Computed values

[HSE12] MgTe in R-3m, sheet, 2 layers: computed VBM–CBM gap = 3.61 eV; vs lab value: bulk MgTe (phase not stated): band gap 3.6 eV
[SCAN] PdFeCl₄ (palladium iron chloride) in I-4, neutral Fe antisite on the Pd site (FePd), simulation box of 24 atoms: computed E_gap (HOMO-LUMO) = 0.000 eV